Computed values

Calculations on a surface O atom (bonded to Si, and to Ta of the adsorbate; 0.3 Å below the adsorbate-free surface's top heavy atom) beside the adsorbed product of the step O-TaCl4* + NH3 → O-TaCl3(NH2)* + HCl (earlier: TaCl5 binds at O-H and loses Cl as HCl) on α-cristobalite SiO2(101) slab with single (Q3) silanols at a coverage of 4.9 nm⁻² (0.61 nm⁻² coverage) with r2SCAN on r2SCAN+rVV10 geometries (remark: the product may have lower forms) yield a net Bader charge of the oxygen atom in the ground state of -1.37 e and a Bader charge on core-ionised O, counting the hole's positive charge of -0.82 e.

With r²SCAN, we obtain for the complex formed by Si incorporated on the Zr sublattice and a vacant O site in m-ZrO2 (defect charge 0, O site with CN = 3, host d(O–Zr) = 2.05–2.16 Å) an atoms-in-molecules (AIM) charge of one oxygen atom 4.0 Å from the defect's center of -1.36 e and an atoms-in-molecules (AIM) charge of one oxygen atom 5.2 Å from the defect's center of -1.34 e.

Calculations on La on Hf's site next to W on Hf's site in monoclinic HfO2 [P21/c] (charge +1, atom: O with 1 W at 1.89 Å and 2 Hf at 2.21 to 2.24 Å, 1.9 Å from the defect) with r²SCAN yield a net Bader charge on O in the ground state of -1.17 e and a shift in the QTAIM atomic charge of O from its value in the defect-free crystal of 0.12 e.

Calculations on the complex formed by F incorporated on the O sublattice and a vacant O site in cubic Sc2O3 [#206] (charge -1, atom: O with 4 Sc at 2.03 to 2.12 Å, 4.6 Å from the defect) with r²SCAN (remark: leaves out electrons in basins with no nucleus) yield a net Bader charge on O in the ground state of -1.38 e and a shift in the QTAIM atomic charge of O from its value in the defect-free crystal of 0.00 e.

With r2SCAN on r2SCAN+rVV10 geometries, we obtain for an O atom (bonded to C and Si, and to Ru of the surface; one of 2 alike) of intact adsorbed (3-aminopropyl)triethoxysilane on bare Ru(0001) (coverage 0.63 per nm²) a net Bader charge of the oxygen atom in the ground state of -1.37 e, a Bader charge on core-ionised O, counting the hole's positive charge of -0.82 e, an adsorbate's uptake of Bader electrons in response to core ionisation (overstates the charge transfer) of 0.41 and a full span of initial-state O 1s XPS shifts within the set of like atoms (highest − lowest) of 0.07 eV.

Calculations on the complex formed by F incorporated on the O sublattice and Li incorporated on the Ga sublattice in beta-Ga2O3 [#12] (charge -1, O position with CN 3 and d(O–Ga) = 1.84–1.94 Å, plus Ga position with CN 4 and d(Ga–O) = 1.84–1.87 Å) with r²SCAN yield an atoms-in-molecules (AIM) charge of one oxygen atom 3.5 Å from the defect's center of -1.31 e, an avg. Bader charge (2 O sites, 3.6 Å from defect center) of -1.31 e, an avg. Bader charge (2 Ga sites, 3.7 Å from defect center) of 1.98 e and an atoms-in-molecules (AIM) charge of one gallium atom 4.0 Å from the defect's center of 1.99 e.

Calculations on an O atom (bonded to C; one of 3 alike) of intact adsorbed dicobalt hexacarbonyl tert-butylacetylene on clean α-Al2O3(0001) slab (0.73 nm⁻² coverage) with r2SCAN on r2SCAN+rVV10 geometries (remark: a bond of the surface opens; less sure, as electrons probably drifted into a level that the hole pulls down) yield a Bader charge on core-ionised O, counting the hole's positive charge of -0.68 e and an adsorbate's uptake of Bader electrons in response to core ionisation (overstates the charge transfer) of 0.18.

With r2SCAN on r2SCAN+rVV10 geometries, we obtain for a surface O atom (bonded to 2 La, and to Zr of the adsorbate; 0.2 Å below the adsorbate-free surface's top heavy atom) beside the adsorbed product of the step O-Zr(NMe2)3* + H2O → O-Zr(NMe2)2(OH)* + HNMe2 (earlier: Zr(NMe2)4 binds at O-H and loses NMe2 as HNMe2) on hydroxyl-covered hexagonal La2O3(0001) bearing 10.0 OH groups per square nanometer (0.83 nm⁻² coverage) (remark: one of several forms of this termination; the surface is metastable, as it has a lower form; the product may have lower forms; a little less sure, as it converged slowly) a Bader charge on core-ionised O, counting the hole's positive charge of -0.81 e.

Calculations on a surface O atom (bonded to Zn, and to Cl of the adsorbate; accepting an H bond from O; 0.7 Å above the adsorbate-free surface's top heavy atom) beside reacted Cl2 (split into Cl (on Zn) and Cl (on O and Zn)) on hydroxylated wurtzite ZnO(0001) with a bridging OH density of 5.6 × 10¹⁴ cm⁻² (0.92 nm⁻² coverage) with r2SCAN on r2SCAN+rVV10 geometries (remark: the slab has an unscreened polarization field; other products may be lower) yield a net Bader charge of the oxygen atom in the ground state of -0.83 e.

Calculations on the complex formed by Ga incorporated on the Mg sublattice and Li incorporated on the Mg sublattice in MgO (q = 0) with r²SCAN yield an avg. Bader charge (2 O sites, 1.5 Å from defect center) of -1.57 e, an average Bader charge of 2 O atoms 2.6 Å from the defect center (lower-valued of 2 types at that distance) of -1.66 e, a mean net Bader charge of 2 oxygen atoms located 2.6 Å from the center of the defect (algebraically higher of 2 site types there) of -1.59 e, an average Bader charge of 2 O atoms 3.3 Å from the defect center (lower-valued of 2 types at that distance) of -1.66 e, a mean net Bader charge of 2 oxygen atoms located 3.3 Å from the center of the defect (algebraically higher of 2 site types there) of -1.60 e and an avg. Bader charge (3 Mg sites, 3.9 Å from defect center) of 1.67 e.

With r²SCAN, we obtain for Si on Hf's site next to Sr on Hf's site in HfZrO4 [Pc] (polar orthorhombic phase, Hf and Zr in alternate (001) planes, charge -2) an atoms-in-molecules (AIM) charge of one oxygen atom 4.2 Å from the defect's center of -1.29 e.

With r²SCAN, we obtain for Bi incorporated on the Y sublattice in C-type Y2O3 (defect charge -2, Y site with CN = 6, host d(Y–O) = 2.25–2.33 Å) an atoms-in-molecules (AIM) charge of one oxygen atom 2.2 Å from the defect's center of -1.40 e, an atoms-in-molecules (AIM) charge of one oxygen atom 2.3 Å from the defect's center of -1.40 e, an atoms-in-molecules (AIM) charge of one oxygen atom 2.5 Å from the defect's center of -1.42 e, an atoms-in-molecules (AIM) charge of one oxygen atom 2.7 Å from the defect's center of -1.44 e, an atoms-in-molecules (AIM) charge of one oxygen atom 3.1 Å from the defect's center of -1.44 e and an atoms-in-molecules (AIM) charge of one oxygen atom 3.4 Å from the defect's center of -1.43 e.

With r2SCAN (VASP), we obtain for the O-on-Si substitutional defect at the (0001)-plane I3 (T2) SF in Si [#194] (q = 0) a net atomic charge of O from Bader analysis, site nearest the fault plane of -1.7 e, a closest oxygen–silicon contact at the position nearest the plane of the fault of 1.692 Å, an off-site shift Δr(O) at the site closest to the fault of 1.07 Å, a Bader charge of O far from the fault of -1.7 e, a distance from O to its nearest Si neighbor in the bulk-like region far from the fault of 1.691 Å and an O off-site displacement (far from the fault plane) of 1.00 Å.

With r²SCAN, we obtain for Mg on Ga's site next to O on As's site in zinc-blende GaAs [F-43m] (charge 0, atom: O with 2 Ga at 1.97 Å and 1 Mg at 2.00 Å, part of the defect) a net Bader charge on O in the ground state of -1.30 e.

With r2SCAN on r2SCAN+rVV10 geometries, we obtain for a surface O atom (bonded to In, and to W of the adsorbate; 1.0 Å above the adsorbate-free surface's top heavy atom) beside reacted WF6 (split into F5W (on In and O) and F (on In)) on clean bixbyite In2O3(111) surface (0.56 nm⁻² coverage) (remark: other products may be lower) a net Bader charge of the oxygen atom in the ground state of -0.95 e.

With rev-vdW-DF2, we obtain for the transition state for diffusion of O into the Cu(111) surface (the most weakly bound atom of an adsorbed layer of 9.9 O atoms/nm² (5 per cell), with the others left on the surface, between its most stable site up to 2.15 Å deep and that 2.15 to 4.3 Å deep) (remark: the layer reconstructs the surface, and other reconstructions may be lower; a whole plane shifted sideways, so it may depend on the slab's size; the saddle leads to a state with a displaced host atom) a Bader net atomic charge Q(O) of -1.01 e.

Calculations on a surface O atom (bonded to Cu, and to C and Al of the adsorbate; 1.2 Å above the adsorbate-free surface's top heavy atom) beside reacted AlEt3 (split into C4H10Al (on Cu and O) and C2H5O (with O from the slab, with no bond to the surface)) on bare Cu2O(111) surface (0.81 nm⁻² coverage) with r2SCAN on r2SCAN+rVV10 geometries (remark: another termination may be more stable; the surface is metastable, as it has a lower form; other products may be lower) yield a net Bader charge of the oxygen atom in the ground state of -1.30 e and a Bader charge on core-ionised O, counting the hole's positive charge of -0.79 e.

With r²SCAN, we obtain for an additional O atom in a-Cu50Ta50 (one cell, ground-state site, nearby Ta at 2.02, 2.05, 2.09 and 2.11 Å) (remark: a learned potential made the glass) a Bader atomic charge q(O) of -1.30 e, a rough estimate of the partial volume of oxygen of 7.4 Å^3 and a largest shift in a host atom's position (one tantalum atom) of 0.33 Å.

Calculations on the complex formed by La incorporated on the Zr sublattice and a vacant O site in ZrSiO4 [#141] (charge -1, atom: O with 1 Si at 1.61 Å, 1 Zr at 2.17 Å and 1 La at 2.36 Å, 2.4 Å from the defect) with r²SCAN (remark: the vacancy's electrons may be shared out unevenly) yield a net Bader charge on O in the ground state of -1.49 e and a shift in the QTAIM atomic charge of O from its value in the defect-free crystal of -0.01 e.

Calculations on a surface O atom (bonded to Sn, and to Sn of the adsorbate; accepting an H bond from O; level with the adsorbate-free surface's top heavy atom) beside the adsorbed product of the step (O)2Sn(NMe2)2* + H2O → (O)2Sn(NMe2)(OH)* + HNMe2 (earlier: Sn(NMe2)4 binds at O-H and loses NMe2 as HNMe2, then the grafted group loses NMe2 as HNMe2 to another O-H) on hydroxylated rutile SnO2(110) with surface densities of 4.7 terminal and 4.7 bridging OH per nm² (0.78 nm⁻² coverage) with r2SCAN on r2SCAN+rVV10 geometries (remark: one NMe2 had taken a further hydrogen beforehand, which the equation doesn't show; the product may have lower forms) yield a net Bader charge of the oxygen atom in the ground state of -1.23 e and a Bader charge on core-ionised O, counting the hole's positive charge of -0.75 e.

Calculations on an O atom (in C4O4W; bonded to C, and to Co of the surface) of the adsorbed product of the step W(CO)5* → W(CO)4* + CO* (earlier: W(CO)6 dissociates at its bond to CO) on bare Co(0001) (coverage 1.19 per nm²) with r2SCAN on r2SCAN+rVV10 geometries (remark: the product may have lower forms) yield a net Bader charge of the oxygen atom in the ground state of -1.15 e, a Bader charge on core-ionised O, counting the hole's positive charge of -0.77 e and an adsorbate's uptake of Bader electrons in response to core ionisation (overstates the charge transfer) of 0.91.